Calculated properties

Within r2SCAN, Na2Ba6Nb2O9(PO4)2 (P-3m1) is found to have a mean Bader charge on sodium atoms of 0.88 e, a mean Bader charge on barium atoms of 1.62 e, a mean Bader charge on niobium atoms of 2.79 e, a mean Bader charge on phosphorus atoms of 3.84 e and a mean Bader charge on oxygen atoms of -1.45 e.

Hg2TeO4 (No. 15) was studied in r2SCAN+rVV10 shifted to the HSE06 gap, where its RI (λ = 589 nm, ⊥ ab plane) equals 2.14, its index of refraction along b at a wavelength of 589 nm equals 2.22 and its refractive index at 589 nm for light polarized along a equals 2.67.

PrCo12B6 (No. 166) was studied in r2SCAN, where its worst-axis ρ0λ equals 18.2 ×10⁻¹⁶ Ω m² and its degree of spin polarization of the current equals 55 %.

Within r2SCAN, Sr2Au3Ga4Bi (No. 115) is found to have a ħω_p (intraband, unscreened) of 4.16 eV, a lowest bare plasma energy over all polarisations of 2.72 eV, a lowest-energy plasmon of 12.16 eV, a plasmonic figure of merit −ε′/ε″ at 633 nm of 0.41, a solar absorptivity of the opaque material of 36 % and a VLT (10 nm film) of 26 %.

Rb3HSe2O8 (No. 12) was studied in r2SCAN, where its electron mass parallel to the a-axis equals 0.55 mₑ, its electron effective mass perpendicular to the ab plane equals 0.60 mₑ and its electron effective mass along [010] equals 0.60 mₑ.

Within r2SCAN, NaIrAs (No. 129) is found to have a theoretical energy gap of 0.00 eV.

Within r2SCAN, Ni3Ir (No. 59) is found to have a Ni 3d orbital occupancy per atom of 8.8, an occupied Ni 3d band center relative to the Fermi level of -2.34 eV, an Ir 5d orbital occupancy per atom of 8.1 and an occupied Ir 5d band center relative to the Fermi level of -3.60 eV.

Within r2SCAN, FrK2CoO2 (I4/mmm) is found to have a mean Bader charge on francium atoms of 0.72 e, a mean Bader charge on potassium atoms of 0.80 e, a mean Bader charge on cobalt atoms of 0.34 e and a mean Bader charge on oxygen atoms of -1.33 e.

TaS5 (No. 11) was studied in r2SCAN+rVV10, where its ε2^inter(0.5 eV) equals 2.8, its ε2^inter(0.75 eV) equals 0.93, its ε2^inter(1 eV) equals 0.48, its ε2^inter(1.25 eV) equals 0.87, its ε2^inter(1.5 eV) equals 3.9 and its ε2^inter(2 eV) equals 6.6.

Within r2SCAN, Sr2Cu4SbAs3 (P-4m2) is found to have a magnitude of the Sb quadrupole coupling constant of 380 MHz and a maximum antimony nuclear quadrupole resonance (NQR) frequency of 114 MHz.

Within r2SCAN, SrCu2Ag (No. 160) is found to have a mean Bader charge on strontium atoms of 1.37 e, a mean Bader charge on copper atoms of -0.35 e and a mean Bader charge on silver atoms of -0.66 e.

Within r2SCAN, YHfRu2 (No. 123) is found to have a DOS(EF) of 0.38 per eV per atom.